rev-vdW-DF2 predicts that Ga at the Zn position (GaZn) in wurtzstannite Cu$_{2}$ZnSnS$_{4}$ (site fraction 1/4) (remark: doubtful: it includes the strain energy of another functional's geometry) has a substitution energy of 0.56 eV.

PBEsol predicts that Hf at the Y position (HfY) (5-fold site) in yttrium cobalt silicide (Y$_{5}$Co$_{2}$Si) (Fmmm, #69) (site fraction 1/20) has a substitution energy of 0.21 eV.

HSE06 predicts that P substituting for Te in Rb4HfTe4 (I-42m) (1 in 16) has a substitution energy of 2.38 eV.

TM gives Cr at the Nb position (CrNb) in Nb-In compound Nb$_{2}$In (I4/mmm, #139) (site fraction 1/18) (remark: doubtful: it includes the strain energy of another functional's geometry) a substitution energy of 0.71 eV.

r2SCAN gives Ti at the Nb position (TiNb) (14-fold site) in niobium gallium carbide (Nb$_{3}$GaC) (Cmcm, #63) (site fraction 1/18) a substitution energy of -0.35 eV.

PBEsol gives Ti at the Ta position (TiTa) (site 3 of 3) in hafnium tantalum carbide (HfTa$_{5}$C$_{6}$) (C2/m, #12) (site fraction 1/15) a substitution energy of -0.71 eV.

r²SCAN+SOC gives Al at the Ga position (AlGa) (site 2 of 5) in Ba-Cu-Ga compound Ba$_{2}$CuGa$_{7}$ (Cmm2, #35) (site fraction 1/21) (remark: doubtful: it includes the strain energy of another functional's geometry) a substitution energy of 0.32 eV.

HSE06+D3(BJ) predicts that I at the Te position (ITe) (site 1 of 2) in ordered PtS$_{0.25}$Se$_{1.25}$Te$_{0.5}$ (P3m1, #156) (site fraction 1/6) (remark: doubtful: it includes the strain energy of another functional's geometry) has a substitution energy of 0.80 eV.

SOGGA gives Br at the S position (BrS) (site 1 of 2) in ordered PtSSe$_{0.5}$Te$_{0.5}$ (P2$_{1}$/m, #11) (site fraction 1/8) (remark: doubtful: it includes the strain energy of another functional's geometry) a substitution energy of 0.49 eV.

PBEsol predicts that Ni at the Ge position (NiGe) in thortveitite-type Sc$_{2}$Ge$_{2}$O$_{7}$ (site fraction 1/8) has a substitution energy of 5.25 eV.

PET-OMat-S (machine-learned potential) gives Sn at the Al position (SnAl) (site 1 of 3) in Fe-Al compound FeAl$_{6}$ (Cmcm, #63) (site fraction 1/24) a substitution energy of 1.06 eV.

HSE06 gives Sn substituting for V in CsVCl6 (F-43m) (1 in 4) (remark: doubtful: it includes the strain energy of another functional's geometry) a substitution energy of 2.53 eV.

vdW-DF2 gives In at the Al position (InAl) in Heusler TiCu$_{2}$Al (site fraction 1/8) (remark: doubtful: it includes the strain energy of another functional's geometry) a substitution energy of 1.39 eV.

PBEsol predicts that Mn at the Si position (MnSi) (next to 2 Si and 6 Zr) in C49 ZrSi$_{2}$ (site fraction 1/36) has a substitution energy of 1.47 eV.

r²SCAN+D3(BJ)-ATM gives Sb at the Bi position (SbBi) in Ba$_{4}$PBiO (I4mm, #107) (site fraction 1/5) a substitution energy of -0.29 eV.

r2SCAN predicts that Rh at the Ni position (RhNi) in Pt-Ni-Cu compound PtNiCu$_{2}$ (I4/mmm, #139) (site fraction 1/8) (remark: doubtful: the cells may be in different spin or electronic states, so their differences needn't come from the stated change) has a substitution energy of 0.25 eV.

PBEsol gives F at the O position (FO) in strontium ruthenium oxide (SrRu$_{2}$O$_{6}$) (P$\bar{3}$1m, #162) (site fraction 1/18) (remark: doubtful: the cells may differ in a second way, such as a distortion that only some of them made, so their differences needn't come from the stated change) a substitution energy of -1.04 eV.

SOGGA11 predicts that Bi at the Pb position (BiPb) (site 1 of 3) in lead cadmium tin selenide (Pb$_{3}$CdSn$_{2}$Se$_{6}$) (P1, #1) (site fraction 1/6) (remark: doubtful: it includes the strain energy of another functional's geometry) has a substitution energy of 0.77 eV.

HSE06 predicts that Sb at the Ti position (SbTi) in NiAs-type TiS (site fraction 1/18) has a substitution energy of 5.66 eV.

OFR2 gives Fe at the Ge position (FeGe) in A15 Mo$_{3}$Ge (Pm$\bar{3}$n, #223) (site fraction 1/8) (remark: doubtful: it includes the strain energy of another functional's geometry) a substitution energy of 0.85 eV.

PBEsol gives Li substituting for Co in Mn2CoAl (F-43m) (1 in 8) (remark: doubtful) a substitution energy of 1.03 eV.

r2SCAN predicts that Ba at the Rb position (BaRb) in vacancy-ordered double perovskite Rb$_{2}$SnCl$_{6}$ (site fraction 1/8) (remark: doubtful: it includes the strain energy of another functional's geometry) has a substitution energy of -1.43 eV.

PBEsol predicts that Li at the Ni position (LiNi) in iron nickel boride (Fe$_{2}$NiB$_{2}$) (P4/mbm, #127) (site fraction 1/8) has a substitution energy of 0.43 eV.

BEEF-vdW predicts that Pb at the Cu position (PbCu) in calcium copper oxide (CaCu$_{2}$O$_{3}$) (Pmmn, #59) (site fraction 1/16) (remark: doubtful: it includes the strain energy of another functional's geometry) has a substitution energy of 0.11 eV.

r²SCAN+D3(BJ)-ATM gives Se at the As position (SeAs) in AlB$_{3}$P$_{3}$As (Pm, #6) (site fraction 1/8) a substitution energy of 1.22 eV.

r2SCAN gives Li at the Cu position (LiCu) in Ag-Cu compound Ag$_{5}$Cu (Amm2, #38) (site fraction 1/6) a substitution energy of -0.82 eV.

rVV10 predicts that Sb at the Se position (SbSe) (site 3 of 3) in zirconium tin selenide (ZrSn$_{2}$Se$_{6}$) (P$\bar{3}$m1, #164) (site fraction 1/24) has a substitution energy of 1.30 eV.

r2SCAN predicts that Pd substituting for Rh (site 2 of 3) in La2Rh4AgAs3 (C222) (1 in 12) has a substitution energy of 0.38 eV.

r2SCAN predicts that C at the B position (CB) in iron rhodium boride (Fe$_{2}$Rh$_{6}$B) (Fm$\bar{3}$m, #225) (site fraction 1/4) has a substitution energy of 0.94 eV.

PBEsol gives Cl at the Se position (ClSe) (next to 1 Be) in magnesium beryllium selenide (MgBeSe$_{2}$) (Cm, #8) (site fraction 1/24) a substitution energy of 0.91 eV.

r²SCAN+rVV10 predicts that As substituting for Ge (site 1 of 2) in Fe2AlGe (Pm-3m) (1 in 8) has a substitution energy of 0.04 eV.

rVV10 gives vanadium at the W position (next to 1 S and 5 Se) in TaW$_{3}$S$_{3}$Se$_{5}$ (P1, #1) (site fraction 1/6) a substitution energy of -0.28 eV.